crystal  functional  remark  electron barrier [eV]  hole barrier [eV]
α-FeSi2 on AlGaAs2(110)  r2SCAN with HSE06 band edges  this method failed a lab check: a barrier's change between two contacts on one III–V crystal; this method failed a lab check: a barrier's change between two nitrides or other such compounds on Si or Ge  0.80  0.94